Computed values

* tungsten digermanide (space group No. 139), neutral H interstitial, 48-atom cell, W-rich: DFT (PBEsol) defect formation energy 1.00 eV
* Al8BC5 (space group No. 166), neutral N interstitial, 42-atom cell, from the pure elements: PET-OMAD-S (machine-learned potential) defect formation energy -1.36 eV
* ε-indium(II) selenide (space group No. 187), neutral missing Se atom (site 1 of 2), 32-atom cell, Se-rich: PBE+D3(BJ) defect formation energy 2.33 eV
* Tl3Br2I (space group No. 187), neutral O interstitial, 24-atom cell, from the pure elements: DFT (PBEsol) defect formation energy 0.32 eV
* BiGaZr2Te2 (space group No. 115), neutral Ga-on-Te antisite, 24-atom cell, from the pure elements: DFT (PBEsol) defect formation energy 1.52 eV
* MoWTaP3 (space group No. 156), neutral interstitial Ta, 24-atom cell, from the pure elements: DFT (r2SCAN) defect formation energy 6.92 eV
* Y2Sc3InN6 (space group Pm), neutral Y vacancy (site 1 of 2), 36-atom cell, from the pure elements: DFT (r2SCAN) (remark: doubtful: it includes the strain energy of another functional's geometry) defect formation energy 9.47 eV
* Ge2BiSbTe5 (space group No. 160), neutral missing Ge atom (site 2 of 2), 36-atom cell, from the pure elements: r²SCAN+rVV10 defect formation energy 0.40 eV
* SnTiS3Se (space group No. 156), neutral Sn-on-Se antisite, 24-atom cell, from the pure elements: PET-OMat-S (machine-learned potential) (remark: doubtful: it includes the strain energy of another functional's geometry) defect formation energy 1.75 eV
* AlGa4P5 (space group No. 8), neutral interstitial P, 30-atom cell, from the pure elements: DFT (PBE) defect formation energy 3.20 eV
* OsAl2 (space group I4/mmm), neutral O interstitial, under -1.6% of biaxial strain in the (001) plane, 27-atom cell, Os-rich: LAK (remark: doubtful: it includes the strain energy of another functional's geometry) defect formation energy -1.03 eV
* Ag2Na3Cl5 (space group No. 71), neutral missing Ag atom, 30-atom cell, from the pure elements: DFT (PBEsol) defect formation energy 0.47 eV
* C15 Laves phase BaPd2 (space group Fd-3m), neutral N interstitial, 24-atom cell, Pd-rich: DFT (r2SCAN) (remark: doubtful) defect formation energy 1.16 eV
* NbAlPb2O6 (space group No. 6), neutral missing Pb atom, 30-atom cell, from the pure elements: LAK (remark: doubtful: it includes the strain energy of another functional's geometry) defect formation energy 4.42 eV
* La2Cl3I3 (space group No. 38), neutral O interstitial, 24-atom cell, from the pure elements: DFT (PBEsol) (remark: doubtful: it includes the strain energy of another functional's geometry) defect formation energy -0.49 eV
* AlGa2N3 (space group No. 186), neutral Li interstitial, 48-atom cell, from the pure elements: MACE-MPA-0 (machine-learned potential) defect formation energy 0.72 eV